DFT results

| compound | space group | system | method | remark | result |
|---|---|---|---|---|---|
| slab model of the orthorhombic Pca21 ZrO₂ (010) surface (free-standing, 2 cation layers) | - | bare slab, polar direction along c | r2SCAN+rVV10 | this method missed its lab check; the film left that phase as it relaxed, and what it became depends on the search | bulk-referenced out-of-plane strain between cation planes 1 and 2 (labeled from the surface, two-face average) 17.3 % |
| gas-phase dissociative ionization e⁻ + MgCl(OEt) → MgCl + OEt⁺ (rearranged) + 2 e⁻ | - | - | CCSD(T)//ωB97X-D3(BJ) | not checked against measurements | thermochemical threshold Eth(0 K) 10.48 eV |
| Cu | Fm3̄m | random distribution of interstitial carbon, 2.9 defects per 100 lattice sites, static lattice, directionally averaged | LDA + Kubo-Greenwood on PBEsol geometries | not checked against measurements | residual resistivity ρ0 21.5 μΩ-cm; residual resistivity per unit defect concentration 7.5 μΩ cm per % of sites |
| reaction HI* + O* → OH* + I* on Si-terminated hexagonal MoSi2(10-11) | - | - | harmonic transition-state theory on r2SCAN+rVV10//rev-vdW-DF2 | the same calculation in rev-vdW-DF2 missed its lab check on barriers; the surface itself rearranges | log10 of the backward rate constant in site⁻¹ s⁻¹ at 300 °C and unit coverages -0.8 |
| interstitial F in amorphous InGaZnO4 of low density (4.75 g/cm³) | - | at a site where it rests at charge -1 as a fluoride ion, with F bonded to Ga at 2.06 Å, In at 2.18 Å, Fermi level at the conduction band minimum, against ½F2 | HSE06 (relaxed in HSE06) | a learned potential made the glass; not checked against measurements; one site in one model | ΔEf (charge -1) -3.36 eV |
| Ni-for-Se substitution in a freestanding 2H-phase MoSe₂ monolayer | - | - | DFT-HSE06 | the spin is unsure; such sites, shapes and spins missed their lab check | total spin magnetization for charge state -1 3 Bohr magnetons |
| wurtzite Al₀.₇₅Sc₀.₂₅N with 6.25% Zn on the cation sublattice compensated by V_N on 2.08% of N sites | - | 0 GPa, Al₃₃Sc₁₂Zn₃N₄₇ quasirandom supercell, single configuration | DFT (LDA) | the same calculation in r2SCAN+rVV10 missed its lab check | thickness-extensional coupling factor squared, k_t² 17.1 % |
| gas-phase silylation reaction SnCl₂ + SiH₄ → Sn(SiH₃)Cl + HCl | - | - | ωB97X-D3(BJ) | - | newly formed Sn–Si bond distance in product 1 2.61 Å; Mayer bond index for the Sn-Si bond formed in the first product 0.94; Hirshfeld atomic charge of tin in product 1 0.34 e; length of the newly formed H–Cl bond in the second product 1.28 Å; Mayer bond order of the new H-Cl bond in the second product 0.99 |
| α-cristobalite SiO2(101) with 4.9 single silanols per nm² | - | etch step (*NH)(*O)2SiF + HCl(g) → (*O)2SiClF···*NH2 (HCl adding across the Si-N back bond; NH in place of one of the site's O neighbours), 1.63 nm² cell | transition-state theory on HSE06-D3(BJ)//r2SCAN+rVV10 | r2SCAN+rVV10 missed its lab check on barriers | log10 of the reaction rate per free site (s⁻¹) from the gas at 1 Torr and 25 °C -6.0; log10 of the reaction rate per free site (s⁻¹) from the gas at 1 Torr and 250 °C -2.5; log10 of the reaction rate per free site (s⁻¹) from the gas at 1 Torr and 600 °C -0.6; log10 of the rate constant (s⁻¹) from the adsorbed state at 25 °C -2.0; log10 of the rate constant (s⁻¹) from the adsorbed state at 250 °C 3.9; log10 of the rate constant (s⁻¹) from the adsorbed state at 600 °C 6.9 |
| gaseous [ZnCl2]2 | - | name: zinc dichloride dimer | binary-encounter-Bethe (BEB) theory on Hartree-Fock orbitals with an ωB97M-V threshold | not checked against measurements | 12 eV total electron ionisation (EI) cross-section 0.128 Å²; 15 eV total electron ionisation (EI) cross-section 1.70 Å²; 20 eV total electron ionisation (EI) cross-section 5.53 Å²; 30 eV total electron ionisation (EI) cross-section 10.7 Å²; 50 eV total electron ionisation (EI) cross-section 15.2 Å²; 70 eV total electron ionisation (EI) cross-section 16.3 Å² |
| Ag | Fm3̄m | Cl adatom on the (111) surface, stepped (332) slab, no reconstruction, step type: B (close-packed, triangular microfacet), terrace width: 13.2 Å, coverage: 1 Cl per 8.6 Å of step, site: step, bonded neighbors: 2 edge Ag | r2SCAN+rVV10 on rescaled PBEsol geometries | not checked against measurements | ΔE vs. lowest-energy terrace site -0.11 eV |
| Y/Mo co-doped tetragonal ZrO₂ (P42/nmc) with 12.5% Y and 6.25% Mo on the cation sites | - | 0 GPa, Zr₂₆Y₄Mo₂O₆₄ quasirandom supercell, single configuration | r2SCAN+rVV10 | - | mean atomic charge of Y from Bader analysis 2.26 e; mean atomic charge of Zr from Bader analysis 2.70 e; mean atomic charge of Mo from Bader analysis 2.83 e; mean atomic charge of O from Bader analysis -1.32 e |